* Rh_2 adsorbed on TMS-functionalized α-cristobalite SiO2(101) (2.4 O-TMS and 2.4 OH groups per nm²), unreacted on the surface: rev-vdW-DF2 (remark: the same calculation in r2SCAN+rVV10 missed its lab check; may include a change of the surface itself; an atom lies within the surface; the two forms lie at unlike depths, so it's no preference of shape; rests on an intact structure that is metastable against reacting with the surface) flat-lying to heaped or upright conversion energy 0.93 eV